Calculated properties

Task: estimate the r2SCAN shifted to the HSE06 gap result for Mg2ZrO4 (C2/m, no. 12).
Answer: direct absorption onset at α = 1 μm⁻¹ 6.07 eV, calculated onset–gap separation (E_onset − E_gap) 0.51 eV, direct absorption onset at α = 10 μm⁻¹ 6.42 eV, α at 589 nm (direct transitions only) 0.00 per μm and limiting efficiency of a 0.5-micrometre-thick solar cell based on the direct absorption spectrum 0.0 %

Q: What does DFT (r2SCAN) give for CaNiCuAs2 (I-4m2, no. 119)?
A: The G-modulus is 40.2 GPa, the E is 105 GPa, the transverse contraction ratio is 0.30, the crystallographic density Dx is 6.14 g/cm^3, the hydrostatic bulk modulus is 88.7 GPa and the A^U is 0.51.

Task: estimate the r2SCAN+U result for Ca2CdNpO6 (R3, no. 146).
Answer: ⟨V_Bader⟩(Ca) 12.3 Å^3, ⟨V_Bader⟩(Cd) 14.7 Å^3, ⟨V_Bader⟩(Np) 14.1 Å^3 and ⟨V_Bader⟩(O) 14.9 Å^3

Q: What does DFT (r2SCAN) give for Y4GeTeS2 (P2/m, no. 10)?
A: The volume-specific absorption cross-section σ_abs/V of a small sphere in H₂O (400–700 nm) is 19 μm²/μm³ and the volume-specific absorption cross-section σ_abs/V of a small sphere in H₂O (700–1350 nm) is 14 μm²/μm³.

Q: What does DFT (r2SCAN) give for LaCoRhAs2 (P4/nmm)?
A: The bare conduction-electron plasma energy Ep is 4.00 eV, the smallest principal value of unscreened ħω_p is 2.66 eV, the lowest plasmon energy is 16.38 eV, the solar-weighted absorptance of an optically thick sample is 48 %, the luminous transmittance T_lum for a 10 nm thin film is 36 % and the width of the hyperbolic frequency range is 0.00 eV.

Task: estimate the DFT (r2SCAN) result for Hf5ZrZn6 (Immm, no. 71).
Answer: average interband ε₂ between 800 and 2500 nm 31

Task: estimate the DFT (r2SCAN) result for Hf3Rh2Au3 (P-62m, no. 189).
Answer: Hf 5d projected DOS at the Fermi level (states/eV per Hf atom) 0.81, Rh 4d projected DOS at the Fermi level (states/eV per Rh atom) 0.24 and Au 5d projected DOS at the Fermi level (states/eV per Au atom) 0.13

Task: estimate the DFT (r2SCAN) result for Rb4AgF5 (I4, no. 79).
Answer: Rb 4p PDOS per atom integrated over occupied states 6.0, centre of gravity of the occupied Rb 4p states with respect to the top of the valence band -9.14 eV, Ag 4d PDOS per atom integrated over occupied states 10, centre of gravity of the occupied Ag 4d states with respect to the top of the valence band -0.94 eV, F 2p PDOS per atom integrated over occupied states 5.8 and centre of gravity of the occupied F 2p states with respect to the top of the valence band -2.41 eV

Task: estimate the DFT (r2SCAN) result for BaCa2MoO6 (R-3, no. 148).
Answer: me* (DOS) 3.4 m0, effective density of states for electrons at room temperature 1.6e+20 cm⁻³, energy offset of the second conduction band from the first 0.14 eV, hole mass 5.8 m0, density of states effective mass of holes 18 m0 and VB effective density of states at room temperature 1.9e+21 cm⁻³

Q: What does DFT (r2SCAN) give for Sr2Zn4GeSi3 (P-4m2, no. 115)?
A: The G-modulus is 38.3 GPa, the E is 97.3 GPa, the transverse contraction ratio is 0.27, the crystallographic density Dx is 5.09 g/cm^3, the hydrostatic bulk modulus is 70.3 GPa and the A^U is 0.20.

Q: What does r2SCAN+rVV10 shifted to the HSE06 gap give for W3MoTe2Se6 (P-6m2)?
A: The no(589 nm) is 4.50 and the n (E ∥ c, λ = 589 nm) is 3.51.

Q: What does DFT (r2SCAN) give for YScIr (Pnma, no. 62)?
A: The resistivity–mean free path product along the worst axis is 34.5 ×10⁻¹⁶ Ω m².

Task: estimate the DFT (r2SCAN) result for AgTa2O6 (C2/m, no. 12).
Answer: atomic volume 13.0 Å3/atom

Task: estimate the r2SCAN+rVV10 result for RbTl2AuO2 (Pnnm, no. 58).
Answer: Au 5d PDOS per atom integrated over occupied states 9.4, centre of gravity of the occupied Au 5d states with respect to the top of the valence band -2.81 eV, O 2p PDOS per atom integrated over occupied states 5.0 and centre of gravity of the occupied O 2p states with respect to the top of the valence band -2.60 eV

Q: What does r2SCAN+rVV10 give for KNa5Br6 (C2/m, no. 12)?
A: The atomic volume is 27.2 Å3/atom.

Task: estimate the DFT (r2SCAN) result for La2Sc2Si2N (I4/mmm, no. 139).
Answer: d(log moment)/d(log volume) 1.02 and hydrostatic bulk modulus 82.7 GPa